Calculated properties

Task: estimate the r2SCAN meta-GGA result for Cl substituting for Al at the Σ5 (310)[001] symmetric tilt grain boundary in θ-CuAl2 (substituting for Al 2.6 Å from the boundary plane, one solute atom per 0.91 nm²) (remark: not checked against measurements; the solute relaxes over 1 Å off that site).
Answer: segregation energy E_seg (zero: solute substituting in bulk CuAl₂, negative: bound) -0.34 eV